With DFT-LDA, we obtain for the (010) surface of Ni5As2 (Ibam) (11.2 Å film) a work function Φ of 4.7 eV.

Calculations on the (100) facet of Rh8In (I4/mmm, #139) (film thickness 8.1 Å) with MVS yield a work function Φ of 4.2 eV.

With HISS, we obtain for the (110) facet of Heusler YCu2In (Fm-3m, #225) (film thickness 9.2 Å) (remark: doubtful: the cells may differ in a second way, such as a distortion that only some of them made, so their differences needn't come from the stated change) a work function Φ of 4.0 eV.

With r²SCAN, we obtain for the (100) facet of ZrPt7Ge2 (I4/mmm, #139) (film thickness 6.0 Å) a work function Φ of 4.9 eV.

Calculations on the (10-10) surface of PtAg5 (P-62m) (8.5 Å film) with r²SCAN yield a work function Φ of 4.2 eV.

Calculations on a thin film exposing the (100) face of Hf2IrCo2 (slab thickness of about 10 Å, indexed in the ordered cell, Co atoms nearest the surface replaced with Ru) with GGA-PBEsol yield a work function Φ of 3.9 eV.

Calculations on the (11-20) facet of Hf2ZrTiN4 (R-3m, #166) (film thickness 6.3 Å) with optPBE-vdW yield a work function Φ of 3.6 eV.

With BLYP, we obtain for the (10-10) facet of La6RhSn2 (P-62m, #189) (film thickness 22.0 Å) a work function Φ of 1.4 eV.

With vdW-DF3-opt1, we obtain for the (110) facet of SrCuGe (I41md, #109) (film thickness 7.6 Å) a work function Φ of 3.6 eV.

With HSE, we obtain for a thin film exposing the (100) face of CaPd2InGa (slab thickness of about 9 Å, surface indexed in the ordered cell) a work function Φ of 3.8 eV.

With GGA-PBEsol, we obtain for the (010) surface of Co4PdNi (Amm2) (5.1 Å film) a work function Φ of 4.6 eV.

Calculations on a (11-20) film of TiSe (about 8 Å thick, with Te for the outermost Se) with HISS (remark: doubtful: this k-mesh is coarse for a metal) yield a work function Φ of 4.1 eV.